First-principles data

At the PBEsol ΔSCF on HSE06 geometries level, a Ga atom (bonded to 5 O at 1.84 to 2.11 Å; 3.0 Å from the defect's centre; at the interface) at an O vacancy with added N (charge +3; spin moment 2 μB; 1.1 Å into the amorphous In3GaZn2O8 from the interface) in a stack of amorphous Al2O3 on amorphous In3GaZn2O8 (remark: atoms' shifts narrowly missed their lab check; one small model of the interface; includes a wider rearrangement of the stack; atoms move off their sites) shows an initial-state part of the Ga 2p shift (relative to the mean line inside the amorphous In3GaZn2O8 without the defect) of 0.90 eV and a final-state (screening) part of the Ga 2p shift (relative to the mean line inside the amorphous In3GaZn2O8 without the defect) of 0.14 eV.